Simulation summary

Calculations on cobalt hafnium zirconium silicide (Co6HfZr2Si6) (C2/m) with PBE yield a shortest Co–neighbor distance in the first coordination shell of 2.235 Å and a longest Co–neighbour distance in the first coordination sphere of 2.247 Å.
Calculations on intermetallic CoCu2Al3 (Fmm2) with PBEsol (remark: doubtful) yield a shortest Co–neighbor distance in the first coordination shell of 2.503 Å.
Calculations on iron cobalt nickel boride (FeCo2NiB4) (Pm) with PBEsol yield a shortest Co–neighbor distance in the first coordination shell of 2.035 Å and a longest Co–neighbour distance in the first coordination sphere of 2.143 Å.
Calculations on HfCoNi2Si4 (Pm) with PBEsol yield a shortest Co–neighbor distance in the first coordination shell of 2.193 Å and a longest Co–neighbour distance in the first coordination sphere of 2.467 Å.
With PBEsol, we obtain for intermetallic Fe3Co4Ni5 (P2/m) a shortest Co–neighbor distance in the first coordination shell of 2.445 Å and a longest Co–neighbour distance in the first coordination sphere of 2.478 Å.
Calculations on intermetallic CoNiAl2 (Pm) with PBEsol yield a shortest Co–neighbor distance in the first coordination shell of 2.354 Å and a longest Co–neighbour distance in the first coordination sphere of 3.034 Å.
Calculations on intermetallic CoFe (C2/m) with PBE yield a shortest Co–neighbor distance in the first coordination shell of 2.429 Å and a longest Co–neighbour distance in the first coordination sphere of 2.480 Å.
Calculations on cobalt oxide (CoO) (R3m) (under biaxial strain of -3% in the (0001) plane) with PBEsol (remark: doubtful: the cell may not be fully relaxed) yield a shortest Co–neighbor distance in the first coordination shell of 1.856 Å and a longest Co–neighbour distance in the first coordination sphere of 1.898 Å.
With r2SCAN, we obtain for cobalt vanadium selenide (CoV2Se4) (C2/m) a shortest Co–neighbor distance in the first coordination shell of 2.408 Å and a longest Co–neighbour distance in the first coordination sphere of 2.457 Å.
Calculations on intermetallic Co2AgCu2 (C2/m) with PBEsol yield a shortest Co–neighbor distance in the first coordination shell of 2.461 Å and a longest Co–neighbour distance in the first coordination sphere of 2.857 Å.
Calculations on CoPdNi2 (C2/m) with PBE yield a shortest Co–neighbor distance in the first coordination shell of 2.514 Å and a longest Co–neighbour distance in the first coordination sphere of 2.601 Å.
Calculations on intermetallic Co5Pd2 (C2/m) with PBEsol yield a shortest Co–neighbor distance in the first coordination shell of 2.368 Å and a longest Co–neighbour distance in the first coordination sphere of 2.761 Å.
With PBEsol, we obtain for iron cobalt nickel boride (Fe2CoNiB4) (Pm) a shortest Co–neighbor distance in the first coordination shell of 2.074 Å and a longest Co–neighbour distance in the first coordination sphere of 2.118 Å.
Calculations on iron cobalt nickel boride (Fe5CoNi2B8) (Pm) with PBEsol yield a shortest Co–neighbor distance in the first coordination shell of 2.087 Å and a longest Co–neighbour distance in the first coordination sphere of 2.123 Å.
Calculations on intermetallic CoAgCu2 (C2/m) with PBE yield a shortest Co–neighbor distance in the first coordination shell of 2.579 Å and a longest Co–neighbour distance in the first coordination sphere of 2.710 Å.
Calculations on intermetallic FeCo2 (C2/m) with PBEsol yield a shortest Co–neighbor distance in the first coordination shell of 2.402 Å and a longest Co–neighbour distance in the first coordination sphere of 2.525 Å.